Calculated properties

## [Zr(C2H2O3)(OH)2(H2O)3] (solvent: water), distorted pentagonal bipyramidal, singlet, ligand bound by 1 alcohol O and 1 carboxyl O; ligand, in any protonation state: glycolate
ωB97M-V/SMD//B3LYP-D4 with no outer waters results
HOMO energy: -9.685 eV
LUMO energy (may be a diffuse state): 0.579 eV
continuum solvation energy: -231.7 kJ/mol
dipole moment: 17.18 D

## gaseous GeH2Br2, name: dibromogermane
CCSD(T)//ωB97X-D3(BJ) results
remark: not checked against measurements
adiabatic ionization energy: 10.18 eV
adiabatic electron affinity: 1.18 eV
anion vertical detachment energy: 2.89 eV

## gaseous IrH(PF3)3, name: hydridotris(trifluorophosphine)iridium
ωB97X-D3(BJ) results
zero-point energy: 1.097 eV

## bare Ge(001)-(2×1) surface, biaxial strain −1.5%, reaction PH3(g) → PH2* + H* (dissociative adsorption) at the two atoms of one dimer (bare Ge and bare Ge), surface cell area 2.48 nm²
r2SCAN+rVV10 results
length of the new P-Ge bond in the product: 2.34 Å
length of the new H-Ge bond in the product: 1.54 Å

## quartz (SiO2) (P3_221), S atom occupying an O lattice site adjacent to an O monovacancy, M_tot = 1 μ_B at q = -1, M_tot = 0 μ_B at q = -2, metastable state at q = -1
DD-r2SCAN results
remark: the same atoms are lower as another defect; it has rearranged away from the named sites; one vibration describes it poorly; the carrier changes its orbital on the way; such barriers missed their lab check, and real ones can be far lower
classical capture barrier from the configuration-coordinate curves (electron capture at charge -1): 0.30 eV
Marcus capture barrier (electron capture at charge -1): 0.14 eV

## Gd-doped antipolar orthorhombic Pbca Hf0.5Zr0.5O2 with 6.25% Gd on the cation sites and 1.56% charge-compensating O vacancies on the O sites, lattice-matched to the polar phase's (111) plane under 0% biaxial strain, own minimum-energy orientation, cation disorder from a single Hf15Zr15Gd2O63 SQS
LDA results
remark: not checked against measurements
shortest edge of the pseudocubic cell: 4.993 Å
middle edge of the pseudocubic cell: 5.047 Å
longest edge of the pseudocubic cell: 5.207 Å

## TaN(001)–amorphous HfO2–TaN(001) junction, model's 16 Ta atoms bonded to five N and one O in the electrode in a stack
PBEsol on r2SCAN geometries results
remark: atoms' shifts narrowly missed their lab check; one small model of the interface
mean initial-state Ta 4f binding-energy shift (relative to the mean line inside the electrode): 0.03 eV
lowest initial-state Ta 4f binding-energy shift (relative to the mean line inside the electrode): -0.20 eV
highest initial-state Ta 4f binding-energy shift (relative to the mean line inside the electrode): 0.25 eV

## P substituting for Co at the coincidence interface of Si-terminated CoSi2(111) with β-Si3N4(0001), one solute atom per 0.49 nm², with Si3N4 strained -1.2% and -1.2% to fit a 4:1 surface-cell match at 0° rotation
RPBE results
remark: the same calculation in r2SCAN missed its lab check; an idealized interface, with no sites tried inside the Si3N4; the fracture surfaces are metastable
Rice-Wang change in the work of separation per solute atom (negative if embrittling) (solute on the CoSi2 fracture surface): -0.36 eV

## β-Si3N4, B atom occupying a Si lattice site
HSE results
remark: not checked against measurements
highest stable charge: 0.00 e
lowest stable charge: -1 e

## water-induced Ge–Si bond scission in aqueous Ge(SiH3)3-SiH3 (a molecular model of SiGe), direct pathway with no adduct intermediate, in pure water, 3 extra water molecules treated explicitly
ωB97M-V/C-PCM//B3LYP-D4 results
remark: this method missed its lab check
Gibbs energy of the reactant complex relative to the separated reactants (25 °C): 28.3 kJ/mol
Gibbs energy of the transition state relative to the separated reactants (Ge-O forms, Ge-Si breaks and H transfer, 25 °C): 224.1 kJ/mol
Gibbs energy of the product complex relative to the separated reactants (25 °C): 48.9 kJ/mol

## Cu on Pd's site in free-standing monolayer PdSe2 (pentagonal)
r2SCAN+rVV10 results
remark: a lower bound, as the guest's own compounds aren't counted; not checked against measurements
formation energy when neutral (Se-rich, with Cu from fcc Cu): 0.43 eV
formation energy when neutral (Pd-rich, with Cu from fcc Cu): 0.94 eV

## niobium carbide (NbC) (Fm-3m), Ru diffusion by exchange with a vacancy, C-substitutional, in a pair with V_C, rich limits at Δμ_i = 0 or zero vacancy formation energy, whichever is reached first, without other compounds
r²SCAN results
remark: this method missed its lab check; diffusion in real samples may be far faster
activation energy of diffusion with equilibrium vacancies (Nb-rich): 2.45 eV
activation energy of diffusion with equilibrium vacancies (C-rich): 2.51 eV

## Nb,N-codoped polar orthorhombic ZrO2 (Pca2₁) with Nb on 6.25% of cation sites and N on 3.12% of anion sites, 0 GPa, Zr30Nb2O62N2 quasirandom supercell, single configuration
GGA-PBEsol results
mean static permittivity (at fixed strain): 27.6
static permittivity along the long axis a (at fixed strain): 23.0
static permittivity along b (at fixed strain): 30.2
static permittivity along the polar axis c (at fixed strain): 29.7

## Σ = 3 [1-10] (22-1)//(001) asymmetrical tilt boundary in NaCl-type ZrN
GGA-PBEsol results
remark: not checked against measurements; a lower structure may exist
grain boundary energy: 2.087 J/m²

## bare Cu(111), reaction [C4H9S]* + TaCl5 → Cl* + [C4H9S]TaCl4 at a full inhibitor layer of butanethiol (bound by BuSH → C4H9S* + ½ H2; 6.1 per nm²), less one molecule per cell,, 1.48 nm² cell
optB88-vdW//r2SCAN+rVV10 results
remark: not checked against measurements; from a constrained structure, not a true saddle; the top may be a constrained point on the way into the layer
transition-state energy (relative to the separated reactants): 0.22 eV

## gaseous thd, name: the neutral radical of the 2,2,6,6-tetramethyl-3,5-heptanedionato ligand
ωB97X-D3(BJ) results
Hirshfeld spin population on the CH group: 0.59

## otherwise H-covered Si(001)-2×1, reaction Ge2H6(g) → GeH3* + GeH3* (dissociative adsorption; GeH3 goes to the Ge atom and GeH3 to the Si atom) at neighbouring atoms of two dimers in one row (bare Si and bare Ge), 2.36 nm² cell
HSE06-D3(BJ)//r2SCAN+rVV10 results
remark: not checked against measurements
adsorption energy before reaction (negative if bound): -0.72 eV
reaction energy (from the separated reactants to the product): -2.83 eV

## reaction Ir(C2H4)2Cp(g) + 18 H2O(g) → Ir(s) + 9 CO2(g) + 49/2 H2(g)
optB88-vdW//rev-vdW-DF2 results
remark: this method missed its lab check, putting depositions too far uphill
electronic reaction energy: 6.10 eV
reaction free energy with each gas at 1 bar (200 °C): -5.45 eV
reaction free energy with each gas at 1 bar (300 °C): -6.97 eV
reaction free energy with each gas at 1 bar (400 °C): -8.55 eV

## the aqueous reaction H2O2 + Si(OH)2(OSiH3)2 → Si(OH)2(OOH)(OSiH3) + SiH3(OH), undissociated molecules at 1 mol/L in pure water, no explicit solvent
PBE0-D3(BJ)/SMD//B3LYP-D4 results
remark: checked against only a few measurements
Gibbs energy of reaction at 25 °C: 33.4 kJ/mol

## H atom elimination from AsH2Br upon gas-phase electron capture to leave the AsHBr⁻ anion
B2GP-PLYP-D3(BJ)//ωB97X-D3(BJ) results
remark: not checked against measurements
thermochemical threshold energy at 0 K: 1.30 eV

## Sr2GeN2 (Cmce), r2SCAN structure, axes a < b < c
LAK + Boltzmann transport with a constant relaxation time results
remark: the same calculation in r2SCAN missed its lab check on Hall coefficients for a constant mean free path; its Fermi surface is small, so slight doping could change this greatly; the mean Hall coefficient's sign depends on the scattering that is assumed; so anisotropic that a polycrystal's value can lie far from the mean
ordinary weak-field Hall coefficient at 295 K (negative if electron-like) (field along a): 296 ×10⁻¹⁰ m³/C
ordinary weak-field Hall coefficient at 295 K (negative if electron-like) (field along b): 34.7 ×10⁻¹⁰ m³/C
ordinary weak-field Hall coefficient at 295 K (negative if electron-like) (field along c): -94.3 ×10⁻¹⁰ m³/C
ordinary weak-field Hall coefficient at 295 K (negative if electron-like) (averaged over directions): 79.0 ×10⁻¹⁰ m³/C

## Ga2O3 in non-crystalline form, one He atom, most stable location in one simulation box, center-to-nearest-atom distance in undisturbed glass: 2.51 Å, shortest contact: He···O 2.54 Å
rev-vdW-DF2 on r2SCAN+rVV10 geometries results
remark: not checked against measurements; a learned potential made the glass
solution energy (from the free gas, negative if bound): 0.13 eV

## the reaction Al(CH3)Br* → Al(CH3)* + Br* on Mo(111)
harmonic transition-state theory on optB88-vdW//rev-vdW-DF2 results
remark: the same calculation in rev-vdW-DF2 missed its lab check on barriers
log10 of the forward rate constant in s⁻¹ (200 °C): 11.3
log10 of the forward rate constant in s⁻¹ (300 °C): 11.5
log10 of the forward rate constant in s⁻¹ (400 °C): 11.6
log10 of the backward rate constant in s⁻¹ (300 °C, per site at unit coverages): 8.0

## free-standing (101) slab of polar orthorhombic (Pca21) HfO2 with 8 cation layers, polar c axis, 36 Å² surface cell with 4 H2O adsorbed per face and 1 H⁺ moved from the P+ face to the P− face
r2SCAN+rVV10 results
remark: not checked against measurements
mean bond length in cation layer 7 (counted from the polarization's positive face): 2.135 Å
mean bond length in cation layer 8 (counted from the polarization's positive face): 2.130 Å